DFT results

Tm2GaAs2 (P4/nmm)
functional: r2SCAN
energy of formation: -1.28 eV/atom

Ba6Y17InO32 (Pm)
functional: r2SCAN+rVV10 with independent particles and HSE06's gap, at 589 nm
birefringence at 589 nm, if that lies below the direct gap: 0.047
refractive index at 589 nm, if that lies below the direct gap: 2.06

GaAlSb2 (I-42d)
functional: r2SCAN with the gap of HSE06, with independent particles
film's extinction coefficient k at 365 nm: 1.59
film's refractive index n at 365 nm: 4.09

Zr4BeB7 (P-6m2)
functional: phonons alone in PBEsol, at 300 K
mean free path of electrons at 300 K: 18.4 nm

HgAl2O4 (Fd-3m)
functional: r2SCAN
energy of formation: -2.39 eV/atom

W5Re3 (P-4m2)
functional: r2SCAN
logarithmic mean energy of the phonons that couple: 14.4 meV
London penetration depth without defects in r2SCAN: 65 nm
coherence length without defects in r2SCAN: 16 nm
spread of the superconducting gap over the Fermi surface in r2SCAN: 20 %
product of λ and the phonons' mean square energy in r2SCAN: 308 meV²

VMn2Fe (Fm-3m)
functional: OFR2
largest atomic moment: 1.92 μB
magnetisation: 0.94 T
size of the spin polarisation at Fermi level: 58 %

MoPO4 (Cmcm)
functional: HSE06, on the structure from r2SCAN+U
electronic permittivity: 3.51